Calculated properties

According to r2SCAN meta-GGA, WZ gallium(III) arsenide has a lowest optical phonon at the zone centre (negative if imaginary) of 60.22 cm⁻¹.
According to PET-OMat-S (machine-learned potential), cubic CoAl (cobalt monoaluminide) (space group Pm-3m, No. 221) (lattice parameters set to CoSi values) (remark: without LO-TO splitting) has a highest zone-center phonon frequency of 370 cm⁻¹.